First-principles data

formula, symmetry, theory, total magnetic moment per atom [μB/atom]
hafnium zirconium carbide HfZrC, Imma, r2SCAN meta-GGA, 0.0
yttrium cobalt carbide YCoC, P42/mmc, r2SCAN meta-GGA, 0.0
Li1 Se2 Si1, P-1, r2SCAN meta-GGA, 0.0
As4 Cd1 Ga4 S1, R3m, r2SCAN+rVV10, 0.0